Computed values

* low-cristobalite SiO₂(101) with 4.9 single silanol groups per square nanometre, reaction O-AlMeCl* + OH → O-AlCl(OH)* + Me (ligand's substitution by a radical; following O-H* + AlMe2Cl → O-AlMeCl* + CH4; the grafted Al is bonded to one O and one OH of the surface), lateral cell area of 1.63 nm²: transition-state theory on ωB97M-V//r2SCAN+rVV10 (remark: not checked against measurements; a barrierless path may exist; the saddle may be that of another motion; the surface has already gained unpaired spins) log10 of the rate constant in s⁻¹ from the adsorbed state at 100 °C 8.3, log10 of the rate constant in s⁻¹ from the adsorbed state at 200 °C 8.9, log10 of the rate constant in s⁻¹ from the adsorbed state at 300 °C 9.3, log10 of the rate constant in s⁻¹ from the adsorbed state at 400 °C 9.5